First-principles data

Task: estimate the DFT-r2SCAN result for tetragonal TaNb2W3 (P4/mmm, #123).
Answer: volume 17 Å³/atom

Task: estimate the DFT-PBEsol result for orthorhombic CdZn3Se3Te (Pmm2, #25) (remark: without LO-TO splitting).
Answer: highest zone-center phonon frequency 219 cm-1

Task: estimate the DFT (LDA) result for cubic Mg3HgTe4 (P-43m, #215).
Answer: formation energy -0.7 eV/atom

Q: What does rev-vdW-DF2 give for alpha-Zr?
A: The density of states within about 0.2 eV of the Fermi level is 1.118 states/eV per atom and the mean Fermi velocity is 2.859 10⁵ m/s.

Task: estimate the DFT-HSE06 result for tetragonal Ti4PtZn (P4/mmm, #123).
Answer: calculated band gap 0.0 eV

Q: What does r²SCAN+rVV10 give for layered perovskite Sr2Nb2O7 (Cmc21, #36)?
A: The formation energy is -3.3 eV/atom.

Task: estimate the DFT (LDA) result for monoclinic Sc4AsSb2Bi (P2/m, #10) (remark: doubtful: it includes the strain energy of another functional's geometry).
Answer: formation energy -1.0 eV/atom

Task: estimate the WC result for orthorhombic Zr3WSi2 (Fmm2, #42).
Answer: density of states within about 0.2 eV of the Fermi level 0.611 states/eV per atom

Q: What does PET-OMAD-S (machine-learned potential) give for tetragonal GaAlP2 (P-4m2, #115)?
A: The volume is 20 Å³/atom.

In the lab, MgGa2 (phase not stated) shows a formation enthalpy of -27.72 kJ/mol (derived from measured fusion and liquid mixing enthalpies, fusion and mixing calorimetry).
Q: What does DFT (LDA) give for monoclinic MgGa2 (C2/c, #15) (remark: doubtful: it includes the strain energy of another functional's geometry)?
A: The formation energy is 0.0 eV/atom.

Task: estimate the DFT-HSE06 result for trigonal Ti6In2O (P-3m1, #164) (remark: without LO-TO splitting).
Answer: highest zone-center phonon frequency 436 cm-1

Q: What does rVV10 give for rhombohedral PbBrI (R-3m, #166) (under biaxial strain of -2% in the (0001) plane)?
A: The volume is 38 Å³/atom.